Calculated properties

When substitutional Ca on the Sr site (3-fold site) in Sr5Bi3 [P63/mcm] (1 in 20) is calculated with DFT (r2SCAN), the mean density of states in a window of roughly ±0.4 eV centred on E_F is 0.267 states/eV per atom.
When a neutral Au vacancy (next to 8 Au, 1 Hf and 3 In) in HfAu6In [C2/m] (32-atom cell) is calculated with HSE12, the mean density of states in a window of roughly ±0.4 eV centred on E_F is 0.197 states/eV per atom.
When a neutral S interstitial in Sc4PSe2S [P2/m] (32-atom cell) is calculated with HISS, the mean density of states in a window of roughly ±0.4 eV centred on E_F is 0.311 states/eV per atom.
When substitutional Ta on the Zr site (14-fold site) in Zr3Pt5 [P4/mmm] (1 in 12) is calculated with HISS, the mean density of states in a window of roughly ±0.4 eV centred on E_F is 0.329 states/eV per atom.
When substitutional Mn on the vanadium site (next to 1 Al, 7 Cr and 6 V) in V6Cr5Al [C2/m] (1 in 12) is calculated with DFT (r2SCAN), the mean density of states in a window of roughly ±0.4 eV centred on E_F is 0.798 states/eV per atom.
We ran DFT (r2SCAN) on a neutral C interstitial in La6PtSe3S2 [P-1] (36-atom cell) and found that its mean density of states in a window of roughly ±0.4 eV centred on E_F is 0.537 states/eV per atom.
We ran DFT (r2SCAN) on NiZn5 [Amm2] and found that its mean density of states in a window of roughly ±0.4 eV centred on E_F is 0.302 states/eV per atom.
When substitutional Mg on the Cu site in copper(II) aluminate (CuAl2O4) [I41/amd] (1 in 4) is calculated with DFT (r2SCAN) (remark: doubtful: the cells may differ in a second way, such as a distortion that only some of them made, so their differences needn't come from the stated change), the mean density of states in a window of roughly ±0.4 eV centred on E_F is 0.110 states/eV per atom.
When a neutral Al vacancy (site 1 of 3) in WAl3 [Pmm2] (32-atom cell) is calculated with OFR2, the mean density of states in a window of roughly ±0.4 eV centred on E_F is 0.383 states/eV per atom.
When substitutional Si on the C site (site 8 of 8) in Ta5Ti3C8 [R3m] (12.5% Si) is calculated with N12, the mean density of states in a window of roughly ±0.4 eV centred on E_F is 0.379 states/eV per atom.
We ran DFT (r2SCAN) on a neutral W vacancy in V2W2CN3 [Fmm2] (24-atom cell) and found that its mean density of states in a window of roughly ±0.4 eV centred on E_F is 0.231 states/eV per atom, its spin polarization near the Fermi level is 23.79 %, its total spin magnetic moment of the cell is 2.617 μB and its maximum spin magnetic moment on a single atom is 0.855 μB.
When neutral antisite Pd on the Al sublattice in RhPdNiAl [F-43m] (32-atom cell) is calculated with r2SCAN+rVV10, the mean density of states in a window of roughly ±0.4 eV centred on E_F is 0.674 states/eV per atom, the spin polarization near the Fermi level is -61.14 % and the maximum spin magnetic moment on a single atom is 1.036 μB.
When a neutral C vacancy (site 2 of 3) in ZrTi5C6 [P-3m1] (48-atom cell) is calculated with r2SCAN+rVV10, the mean density of states in a window of roughly ±0.4 eV centred on E_F is 0.181 states/eV per atom.
We ran hybrid DFT (HSE06) on a neutral Ge vacancy in PdNi3GeSi3 [Pm] (32-atom cell) and found that its mean density of states in a window of roughly ±0.4 eV centred on E_F is 0.215 states/eV per atom.
When Cd substituting for Ga in La2GaTe [Cmcm] (1 in 8) is calculated with hybrid DFT (HSE06), the mean density of states in a window of roughly ±0.4 eV centred on E_F is 0.587 states/eV per atom.
When neutral antisite Mg on the Sn sublattice in MgZr2Sn [I4/mmm] (36-atom cell) is calculated with hybrid DFT (HSE06), the mean density of states in a window of roughly ±0.4 eV centred on E_F is 0.578 states/eV per atom.